Calculated properties

YScAl2N4 [C2/m], neutral Y-on-Sc antisite, 32-atom cell, from the pure elements; r2SCAN; energy of formation 1.2 eV
CuZnGaSe3 [#8], In_Zn, 1 in 6; rev-vdW-DF2 (remark: doubtful: it includes the strain energy of another functional's geometry); substitution energy 1.2 eV
PtNi3O6 [R3], neutral Cu interstitial, 40-atom cell; r2SCAN (remark: doubtful); maximum host-atom displacement 0.385 Å
Ba4Bi2S(010) slab [#12], 9.6 Å film; PBEsol; CBM depth below vacuum 2.1 eV
Pb6SSe2Te3 [#1], Sb_Te (site 2 of 3), 1 in 6; HSE06 (remark: doubtful: it includes the strain energy of another functional's geometry); substitution energy 1.5 eV
HfPdZn2 [#216]; MGGAC; near-Fermi-level density of states (DOS, window half-width ≈ 0.4 eV) 0.387 states/eV per atom
breyite (monocalcium silicate), In_Ca (site 3 of 3), 1 in 6; PBEsol; net spin magnetic moment per cell 1 Bohr magnetons; maximum local spin moment 0.230 Bohr magnetons
MgLaCuZn [#216]; PBEsol; near-Fermi-level density of states (DOS, window half-width ≈ 0.4 eV) 0.539 states/eV per atom